Computed values

## ordered GaSe0.5S0.5 (P-3m1, #164)
PBE+D3(BJ) results
lowest optical phonon at the zone centre (negative if imaginary): 23.61 cm⁻¹

## In2GaAlO6 (P-6m2), at 8 GPa
DFT-LDA results
volume: 10.5 Å³/atom

## CaCu5-type LaCo5 (P6/mmm, #191), under biaxial strain of +2% in the (0001) plane, other dimensions fixed
CHGNet 0.3.0 (machine-learned potential) results
energy relative to the unstrained cell: 8.886 meV/atom
mean in-plane stress, positive in tension: 4.663 GPa

## ordered Hf0.5Ti0.5B2 (P6/mmm, #191), +1.2% [0001] uniaxial strain
WC results
calculated band gap: 0.00 eV